According to r2SCAN+rVV10 with HSE06 band edges, P42/nmc ZrO2(001) on Pnma Sr3SiO(010) has a valence band offset of ZrO2 with respect to Sr3SiO of -5.30 eV and a conduction band offset of ZrO2 with respect to Sr3SiO of -0.288 eV.
At the r2SCAN+rVV10 with HSE06 band edges level, SrTiO3 (100) on a Rb2Se3 (010) substrate shows a valence band offset of SrTiO3 with respect to Rb2Se3 of -1.77 eV and a conduction band offset of SrTiO3 with respect to Rb2Se3 of 0.0230 eV.